Calculated properties

| crystal | system | method | remark | result |
|---|---|---|---|---|
| F on O's site in amorphous InGaZnO4 | at an O site originally bonded to Ga at 1.83 Å, In at 2.11 Å, In at 2.18 Å, In at 2.27 Å | r2SCAN | a learned potential made the glass; not checked against measurements; one site in one model; in a larger cell the conduction band may take its electrons; includes a lasting rearrangement of the glass | trap depth Ec − Et (−/+) -1.02 eV |
| interstitial H in amorphous In-Zn oxide (In:Zn = 1:1) | mean over sites | HSE06 | a learned potential made the glass; not checked against measurements; the RPA puts such levels lower in energy; some of its traps are shallow in r2SCAN, and may ionise in a larger cell | trap depth Ec − Et (−/+) -0.96 eV; +1/-1 defect level depth below the conduction band edge (positive = below EC), after any hop to a lower-energy site in each charge state -0.96 eV; thermodynamic transition level (+1/-1) below EC (only the hydride considered at q = -1) -1.21 eV |
| O_i in a-In-Zn-O (In:Zn = 1:3) | at a site where it rests at charge 0 as a peroxide ion, with O bonded to Zn at 1.94 Å, Zn at 2.08 Å, Zn at 2.15 Å, and O bonded to Zn at 1.99 Å, Zn at 2.14 Å, Zn at 2.29 Å | DD-PBE0 | a learned potential made the glass; not checked against measurements, and a related check on crystals missed; a single hole may be bound too weakly; one site in one model; includes a lasting rearrangement of the glass; a lower form of another sort isn't counted | trap depth Ec − Et (−/0) 0.05 eV; trap depth Ec − Et (2−/−) 1.61 eV; trap level Et − Ev (−/0) 2.73 eV; trap level Et − Ev (2−/−) 1.16 eV |
| O_i in a-In-Ga-O (In:Ga = 1:1) | at a site where it rests at charge 0 as a peroxide ion, with O bonded to In at 2.24 Å, In at 2.39 Å, In at 2.63 Å, and O bonded to In at 2.13 Å, In at 2.17 Å, Ga at 2.34 Å | HSE06 (relaxed in HSE06) | a learned potential made the glass; not checked against measurements, and a related check on crystals missed; one site in one model; a lower form of another sort isn't counted | trap depth Ec − Et (−/0) 0.67 eV; trap depth Ec − Et (2−/−) 1.59 eV; trap level Et − Ev (−/0) 1.96 eV; trap level Et − Ev (2−/−) 1.04 eV |
| interstitial O in amorphous In-Ga oxide (In:Ga = 1:5) | at a site where it rests at charge 0 as a peroxide ion, with O bonded to Ga at 1.97 Å, Ga at 2.01 Å, and O bonded to Ga at 1.92 Å, Ga at 2.02 Å | HSE06 | a learned potential made the glass; not checked against measurements, and a related check on crystals missed; a single hole may be bound too weakly; one site in one model | trap depth Ec − Et (−/0) 0.57 eV; trap depth Ec − Et (2−/−) 1.98 eV; trap level Et − Ev (−/0) 2.47 eV; trap level Et − Ev (2−/−) 1.06 eV |
| interstitial H in a non-crystalline In-Ga-Zn mixed oxide (In:Ga:Zn = 3:1:1 by moles of metal) | 168-atom cell, configuration 3 | HSE06 | a learned potential made the glass; not checked against measurements; the RPA puts such levels lower in energy | thermodynamic transition level (+1/-1) below EC (most favorable site per charge state, only hydride configurations at q = -1) -1.28 eV; (+1/-1) charge transition level below the conduction band minimum, between the most stable site of each charge state -0.75 eV |
| substitutional N at the O site in a-InGaZnO with In:Ga:Zn = 2:3:1 | where the host O had one 1.83 Å bond to Ga and two bonds to In of 2.01 and 2.33 Å | DD-PBE0 | a learned potential made the glass; not checked against measurements, and a related check on crystals missed; one site in one model | trap depth Ec − Et (−/+) 1.58 eV; trap level Et − Ev (−/+) 2.27 eV |
| oxygen interstitial (O_i) in amorphous Ga2O3 | where at net charge 0 the defect is a peroxide dumbbell, its two O ends bound to Ga at 1.97/1.98 Å and 1.94/1.95 Å respectively | DD-PBE0 | a learned potential made the glass; not checked against measurements, and a related check on crystals missed; one site in one model | trap depth Ec − Et (2−/0) 2.08 eV; trap level Et − Ev (2−/0) 2.80 eV |
| O vacancy that has trapped two H in amorphous In–Ga–Zn oxide of composition In:Ga:Zn = 10:1:1 | mean of the values at the individual sites | HISS | a learned potential made the glass; not checked against measurements | trap depth Ec − Et (0/2+) -0.69 eV; +2/0 defect level depth below the conduction band edge (positive = below EC), after any hop to a lower-energy site in each charge state -0.61 eV |
| interstitial H in a non-crystalline In-Ga-Zn mixed oxide (In:Ga:Zn = 2:1:3 by moles of metal) | 162-atom cell, configuration 4 | HSE06 | a learned potential made the glass; not checked against measurements; the RPA puts such levels lower in energy | thermodynamic transition level (+1/-1) below EC (most favorable site per charge state, only hydride configurations at q = -1) -1.08 eV |